{"compound": "Al2VO4", "space_group": "P4122", "method": "r2SCAN+U", "cell volume per atom [Å³/atom]": 10}